Calculated properties

Ti2NbRu6Al3 (space group P-3m1), (10-10) surface, 11.1 Å film by DFT-HSE06 => D(E) averaged from about 0.2 eV below to about 0.2 eV above EF 0.266 states/eV per atom